Simulation summary

formula	symmetry	method	unscreened plasma energy of free electrons [eV]	least unscreened plasma energy over polarisations [eV]	lowest plasmon [eV]	plasmonic quality −ε1/ε2 at 633 nm	sunlight absorbed by an opaque piece [%]	daylight through a 10 nm film [%]
monoclinic Mo4Ta2TiW2	C2/m, #12	r2SCAN	6.15	5.33	15.17	0.04	36	17